First-principles data

Q: What does r²SCAN give for ReTcO6 [Fm-3m, no. 225]?
A: The imaginary part of the interband dielectric function at 3 eV is 10 and the imaginary part of the interband dielectric function at 5 eV is 2.1.